Simulation summary

[PBEsol] Ce4Tc7Ge6 [Im-3m, No. 229]: E_f = -0.5 eV/atom
[r2SCAN+D4] HfS2 [P63mc]: E_f = -1.8 eV/atom
[r2SCAN+rVV10] ScAlN2 [Pna21, No. 33]: E_f = -1.8 eV/atom
[PBEsol] Sc3As2Se [Immm, No. 71]: E_f = -1.6 eV/atom